| formula | case | functional | remark | d_avg of the bonds involved in the stretching mode [angstrom] |
|---|---|---|---|---|
| α-cristobalite SiO2(101) with 4.9 single silanols per nm² | band of the antisymmetric Hf-Cl stretch of Cl bonded to Hf (one mode per cell) at the reacting site after the step Sn-O-H* + HfCl4 → Sn-O-HfCl3* + HCl (earlier: SnCl4 binds at O-H and loses Cl as HCl, then H2O replaces the grafted group's Cl with OH, releasing HCl (three times)), 1.6 nm² cell | rev-vdW-DF2 | the product may have lower forms | 2.395 |